rev-vdW-DF2 predicts that Ac₄SiGeI₄ (space group P2/m, No. 10) ((001) biaxial strain, ε = -1.2%) has a first-shell Ac bond distance (max.) of 3.406 Å and a (001) out-of-plane strain of 0.996 %.